Within r²SCAN, aluminium nitride in P6$_{3}$mc, No. 186 (wurtzite structure, in tension along [2-1-10], other stresses relaxed) is found to have a minimum Al–N distance at maximum stress among atoms that are neighbors in the unstrained crystal of 1.9 Å and a longest Al-N distance at maximum stress among pairs that are neighbours in the undeformed lattice of 1.99 Å.